## α-cristobalite SiO₂(101) surface with 4.9 single silanol groups per nm², band of the Si-O stretch of O bonded to Hf and Si (mixed with the Hf-O stretch of O bonded to Hf and Si; one mode per cell) at the reacting site before the step O-HfCl3* + H2Se → O-HfCl2(SeH)* + HCl (earlier: HfCl4 binds at O-H and loses Cl as HCl), cell area 1.6 nm²
DFT (PBEsol) results
mean internuclear distance r of the bonds taking part in the stretch: 1.629 Å